DFT results

According to r²SCAN, AgCr2Se4 (space group Fd-3m) (at 600 K) has a median free path (heat carriers) of 42 nm, a median speed (heat carriers) of 1.7 km/s and a median lifetime (heat carriers) of 13 ps.
At the r2SCAN + spin-orbit coupling level, anosovite-type tantalum(V) nitride shows a undoped Seebeck coefficient (a, 900 K) of -672 μV/K, a undoped Seebeck coefficient (b, 900 K) of 818 μV/K and a undoped Seebeck coefficient (c, 900 K) of 395 μV/K.